## Ti5Fe4Au (P4/mmm)
r2SCAN meta-GGA results
bulk modulus: 189 GPa

## TiPtNiZn (I-4m2, tetragonal)
SevenNet-0 (machine-learned potential) results
remark: doubtful: it relaxed to a cell whose proportions differ from the given one's by over 8%
bulk modulus: 161 GPa

## NaAlS2 (P-3m1, trigonal)
DFT-LDA results
bulk modulus: 68 GPa

## Fe3Te4 (C2/m)
PET-OMat-S (machine-learned potential) results
remark: not the ground state
bulk modulus: 73 GPa

## Ti5Pt4NiGe5 (R3m, rhombohedral)
PET-OMat-S (machine-learned potential) results
bulk modulus: 151 GPa

## FeCoPt2Ni4 (P-4m2)
PET-OMat-S (machine-learned potential) results
bulk modulus: 114 GPa

## Cd3Ag2Zn (Cmmm, orthorhombic)
MACE-MPA-0 (machine-learned potential) results
bulk modulus: 58 GPa

## Mn6GaGe (P-6m2, hexagonal)
MACE-MPA-0 (machine-learned potential) results
bulk modulus: 90 GPa

## TaWAs2 (Imm2)
MACE-MPA-0 (machine-learned potential) results
bulk modulus: 209 GPa

## CsCl-type ScCu
DFT (PBEsol) results
bulk modulus: 98 GPa

## Ca2IrBiO6 (R-3, rhombohedral)
r2SCAN meta-GGA results
bulk modulus: 122 GPa

## kotulskite (palladium monotelluride)
BEEF-vdW results
bulk modulus: 87 GPa

## FeCo3Pd4Ni6 (Pm, monoclinic)
EAM (force field) results
bulk modulus: 155 GPa

## ScAuCd (P4/mmm, tetragonal)
DFT (PBEsol) results
bulk modulus: 102 GPa

## BaAgNaSe2 (Cmme, orthorhombic)
SevenNet-l3i5+D3(BJ) (machine-learned potential) results
bulk modulus: 38 GPa

## rock-salt HfC (Fm-3m)
DFT (PBEsol) results
bulk modulus: 254 GPa
measured: bulk modulus = 243 GPa (rock salt, single crystal, from measured single-crystal elastic constants)

## Be8ZrTa3 (Fmmm)
HSE06 hybrid DFT results
bulk modulus: 166 GPa

## InGaCl6 (C2)
DFT-LDA results
bulk modulus: 22 GPa

## SrCu3Si4O12 (Im-3, cubic)
r2SCAN meta-GGA results
remark: doubtful: two programs disagree under PBEsol
bulk modulus: 271 GPa

## MgHgTe2 (Amm2, orthorhombic)
SevenNet-0 (machine-learned potential) results
bulk modulus: 35 GPa

## MgAg2SnSe4 (I-42m, tetragonal)
PET-OMAD-S (machine-learned potential) results
bulk modulus: 50 GPa

## Mn4C2PSe (P-6m2)
DFT (PBEsol) results
bulk modulus: 198 GPa

## LaZr2Pb (Cmcm, orthorhombic), on the lattice of LaZr2Sn
r2SCAN meta-GGA results
bulk modulus: 71 GPa

## AlInCr2O8 (P-3m1, trigonal)
DFT (PBEsol) results
bulk modulus: 48 GPa

## Hf2CoNiSi2Ge2 (P1, triclinic), P1 order with 50% unlike pairs
PET-OMat-S (machine-learned potential) results
bulk modulus: 140 GPa

## LaYNi4Ga2 (P-6m2, hexagonal)
HSE12s results
bulk modulus: 95 GPa

## Pd3AuSn6 (R-3m)
PET-OMat-S (machine-learned potential) results
bulk modulus: 77 GPa

## Na3N (Pm-3m)
CHGNet 0.3.0 (machine-learned potential) results
bulk modulus: 33 GPa

## MgHg3S2Se2 (Fmm2, orthorhombic)
PET-OMAD-S (machine-learned potential) results
bulk modulus: 53 GPa

## MoCr4Zn (F-43m, cubic)
PET-OMat-S (machine-learned potential) results
bulk modulus: 214 GPa

## MnNi3Te2Se2 (Cmm2, orthorhombic)
SevenNet-l3i5 (machine-learned potential) results
bulk modulus: 58 GPa

## V2Au (C2/m, monoclinic)
r2SCAN meta-GGA results
bulk modulus: 184 GPa